Computed values

Task: estimate the RPBE on r²SCAN+rVV10 geometries result for 1H-WS2 monolayer, free-standing, with two side-by-side S vacancies in the upper S plane and one Cd atom (remark: the same calculation in r2SCAN+rVV10 missed its lab check).
Answer: E_ads at the most favorable site, referenced to the isolated atom, positive for binding -0.73 eV, E_TS (through-sheet penetration, free atom = 0) 6.70 eV, most favorable site energy, adatom on the perfect sheet as reference 0.58 eV and energy of the penetration transition state referenced to the adatom on the pristine sheet 6.55 eV

Q: What does rev-vdW-DF2 give for SiHI2* on iPr-amd-precovered Si-terminated CoSi2(111) (1.3 iPr-amd per nm²) (1.49 nm² cell, iPr-amd: N,N'-diisopropylacetamidinate) (remark: this method missed its lab check on clean surfaces; an adsorbed state may be short-lived; the clean surface's cell may differ in width)?
A: The weakening of adsorption relative to the clean surface (positive if weaker) is 0.25 eV.

Task: estimate the r2SCAN result for niobium trialuminide (I4/mmm) (D022 structure, under a constant hydrostatic tension of 2 GPa, in tension along [001], other stresses relaxed, stress and strain counted from the hydrostatic state).
Answer: true tensile stress at 1% strain 2.63 GPa, true tensile stress at 2.5% strain 6.36 GPa, true tensile stress at 5% strain 12.0 GPa, true tensile stress at 7.5% strain 16.9 GPa, true tensile stress at 10% strain 21.0 GPa and true tensile stress at 12.5% strain 24.3 GPa

Q: What does PBEsol ΔSCF on r²SCAN+rVV10 geometries give for a Hf atom (in a molecule with no bond to the surface; bonded to 3 N and 5 C) of intact adsorbed HfCp(NMe2)3 on β-Si3N4(0001) termination carrying 6.0 NH2 + 6.0 NH per nm² (coverage 0.67 per nm²) (remark: its lab check passed, but had no case like this; its calibration, in a metal, may not carry over; less sure for a transition metal in a compound)?
A: The BE(Hf 4f7/2) relative to E_vac of the surface prior to adsorption (single-line experimental calibration) is 19.45 eV.

Task: estimate the G0W0@ωB97X-D3(BJ)//ωB97X-D3(BJ) result for gaseous PdMe2(PMe3) (name: dimethyl(trimethylphosphine)palladium) (remark: not checked against measurements).
Answer: binding energy of occupied level 13, counted from the highest, with levels of like energy grouped 15.7 eV, binding energy of occupied level 14, counted from the highest, with levels of like energy grouped 18.2 eV, binding energy of occupied level 15, counted from the highest, with levels of like energy grouped 20.3 eV, binding energy of occupied level 16, counted from the highest, with levels of like energy grouped 21.2 eV, binding energy of occupied level 17, counted from the highest, with levels of like energy grouped 22.8 eV and binding energy of occupied level 18, counted from the highest, with levels of like energy grouped 24.7 eV

Task: estimate the HSE06 result for Al on Si's site next to interstitial F in alpha-quartz SiO2 (P3221) (in its lowest form at each charge) (remark: the pair may not be bound; not checked against measurements).
Answer: relaxation volume in charge state -2 with the Fermi level at the valence band maximum 39.3 Å3, relaxation volume for q = -2, E_F at the CBM 5.6 Å3, dE_f/dε_∥ ((001) biaxial strain, tension positive, charge state -2, E_F = E_VBM) -145 meV/%, strain sensitivity of the defect formation energy under [100] uniaxial tensile stress, signed minimum over orientations (q = -2, Fermi level at VBM) -96 meV/% and max. dE_f/dε over orientations (uniaxial stress ∥ [100], tensile ε > 0, q = -2, E_F = E_VBM) -54 meV/%

Q: What does RPBE give for F diffusion along the Σ5 (001) twist grain boundary in bcc W (remark: the same calculation in r2SCAN missed its lab check)?
A: The interstitial F E_m ∥ [310] is 0.78 eV and the interstitial F E_m ∥ [-130] is 0.78 eV.

Q: What does r²SCAN ΔSCF on r²SCAN+rVV10 geometries give for a Si atom (in a molecule with no bond to the surface; bonded to O and 3 C) of intact adsorbed SiMe3(OMe) on O(2×2)/Ru(0001) surface with hcp-site O at 1/4 ML coverage (coverage 0.99 per nm²) (remark: not checked against measurements)?
A: The initial-state part of the Si 2p3/2 shift (relative to Si bonded to O and 3 C in gaseous SiMe3(OMe), after adding the adsorbate-free surface's work function) is 1.55 eV.